According to WC, an ultrathin sheet of niobium diselenide (+2% uniaxial strain along a shortest lattice vector) has a density of states within about 0.2 eV of the Fermi level of 0.691 states/eV per atom.